First-principles data

Within transition-state theory on optB88-vdW//r2SCAN+rVV10, the reaction OH* + triazole → C2H2N3* + H2O (triazole = 1,2,4-triazole) on amorphous SiO₂ with 4.1 OH/nm² (1.45 nm² slab cell, gas phase at 10 Pa) (remark: r2SCAN+rVV10 missed its lab check on sticking probabilities; one patch of a glass that a learned potential made; the slab has a lower form) is found to have an activation energy of the reaction from the adsorbed state, from the local Arrhenius slope at 250 °C of 1.42 eV, a log k (base 10, k in s⁻¹) for the surface reaction from the adsorbed state at 250 °C of -2.3, a log10(k_−1/s⁻¹) for the reverse step at 250 °C of 6.5 and a log10 of the reaction probability at 250 °C of -7.7.